Computed values

GaAl2NAs2 [P3m1] / PET-OMAD-S (machine-learned potential) / elastic constant C44 34.85 GPa
PrN [Fm-3m] / PBE / bulk modulus 118 GPa
Cu2ZnHfO4 [P-3m1] / vdW-DF (remark: doubtful: it includes the strain energy of another functional's geometry) / energy of formation -1.67 eV per atom
MgZn2O3 [P3m1], ε_biax = -0.75% in the (0001) plane / r2SCAN / volume 11.8 Å³ per atom